Calculated properties

formula  space group  case  method  remark  result
Nb2HfCN2  I4mm  F-on-C substitution (F_C), site fraction 1/5  DFT-HSE06  -  electronic density of states near the Fermi level (within about 0.4 eV) 0.268 states/eV per atom
BiSrAs  Cmcm  -  MACE-MPA-0 (machine-learned potential)  -  G_VRH 15.89 GPa; E_VRH 41.20 GPa; ν (Hill average) 0.297; longitudinal acoustic velocity (polycrystalline average) 2.873 km/s; polycrystalline transverse sound velocity 1.545 km/s; Debye temperature ΘD from the average sound velocity 163.7 K
Al4Ti2Y  I4/mmm  neutral Ti vacancy (V_Ti), 28 atoms/cell  DFT-HSE06  -  electronic density of states near the Fermi level (within about 0.4 eV) 0.619 states/eV per atom
Al9CoRuMo  P1  -  PBEsol+DMFT  -  largest persistent d-electron local moment in the paramagnet 0.712 μB; max. instantaneous d moment 1.722 μB
LaI3  Cmcm  nanosheet, 2-layer-thick film  r2SCAN+D4  -  ionization potential 6.26 eV
BiYO4  C2/c  -  DFT-PBEsol  -  conduction-band effective mass 0.31 m_0
Ga11PdCa  P-1  neutral Ga vacancy (V_Ga) (7-fold site), 26 atoms/cell  DFT-r2SCAN  -  mean outward displacement of first-shell atoms from the defect site -0.437 angstrom; maximum host-atom displacement 1.361 angstrom
Al2In3PAs4 (100) surface  Imm2  film thickness 8.3 Å  DFT-r2SCAN  -  ionization potential 5.33 eV
Au5Ni3Co2Fe2  Cm  -  BEEF-vdW  doubtful: it includes the strain energy of another functional's geometry  formation energy from the elements 0.19 eV per atom
Mo5WTa2N8  P3m1  -  DFT-PBEsol  -  electronic density of states near the Fermi level (within about 0.4 eV) 0.358 states/eV per atom
AlInAsSb (110) surface  Pmn2_1  film thickness 11.2 Å  DFT-r2SCAN  -  calculated minimum vertical band gap 1.351 eV
Ti5Te4  I4/m  neutral Ti vacancy (V_Ti) (12-fold site), 27 atoms/cell  DFT-r2SCAN  -  electronic density of states near the Fermi level (within about 0.4 eV) 0.838 states/eV per atom
Al4Pt7Pd5  Amm2  -  DFT (LDA)  doubtful: it includes the strain energy of another functional's geometry  formation energy from the elements -0.70 eV per atom
NiLaN  P4_2/mmc  -  optB88-vdW  doubtful: it includes the strain energy of another functional's geometry  formation energy from the elements -1.02 eV per atom
Mg3ZnAl3Ge2  P-62m  (10-10) surface, 5.8 Å film  DFT-r2SCAN  doubtful  work function Φ 4.25 eV
AlNi4Zr2Sb  C2/m  -  HISS  -  calculated bandgap 0.00 eV
LiAs (100) surface  P2_1/c  film thickness 10.2 Å  DFT-HSE06  -  calculated minimum vertical band gap 1.617 eV
AlCu2Co2  R-3m  -  DFT-r2SCAN  -  electronic density of states near the Fermi level (within about 0.2 eV) 0.674 states/eV per atom; G_VRH 84.65 GPa; E_VRH 220.6 GPa; elastic stiffness constant C11 333.1 GPa; elastic stiffness constant C12 114.7 GPa; elastic stiffness constant C13 103.0 GPa
Ba8Pd3P  R-3m  -  DFT-HSE06  -  electronic density of states near the Fermi level (within about 0.4 eV) 0.644 states/eV per atom
MnCu3La2Ge4  C222  Si-on-Ge substitution (Si_Ge) (site 1 of 3), site fraction 1/12  PBEsol+DMFT  -  largest persistent d-electron local moment in the paramagnet 3.436 μB; max. instantaneous d moment 3.606 μB
Sr2Au3CuGa4  C222  Sn substituting for Ga (site 1 of 3), 1 in 12  N12  doubtful: it includes the strain energy of another functional's geometry  ΔE_sub 0.01 eV
Mn2Fe3Ni2  C2/m  -  DFT-PBEsol  not the ground state; doubtful  lattice parameter along the a axis 10.69 angstrom; b lattice parameter 2.416 angstrom; lattice parameter c 5.989 angstrom; ρ 9.170 g/cm³; average distance from each atom to its closest neighbor 2.375 angstrom; β (conventional cell) 112.4 °
ZrTe2  R-3m  nanosheet, 2-layer-thick film  r2SCAN+D3(BJ)  -  electronic density of states near the Fermi level (within about 0.2 eV) 0.222 states/eV per atom
Y3SbO7  Cmcm  Bi substituting for Sb, 1 in 4  DFT (LDA)  doubtful: it includes the strain energy of another functional's geometry  ΔE_sub 2.61 eV